Formula	System	Theory	Remark	Bader charge on the reacting O atom in the transition state [e]	Bader charge on the reacting H atom in the transition state [e]	Bader charge on the reacting Si atom in the transition state [e]	Bader charge on the reacting N atom in the transition state [e]
amorphous SiO2 with 4.1 OH per nm²	reaction O-H* + SiH2(NEt2)2 → O-SiH2(NEt2)* + HNEt2 (SiH2(NEt2)2 = bis(diethylamino)silane) at a full inhibitor layer of (dimethylamino)trimethylsilane (bound by SiMe3(NMe2) + H* → SiC3H9* + C2H7N; 2.8 per nm²), less one molecule per cell,, 1.45 nm² cell	r²SCAN+rVV10	one patch of a glass that a learned potential made; the slab has a lower form	-1.57	0.53	2.98	-1.39